DFT results

Calculations on Co₂Pd₂Ni₃ [Cm] with HSE (remark: doubtful: the cell isn't fully relaxed) yield a formation energy from the elements of -0.22 eV atom⁻¹.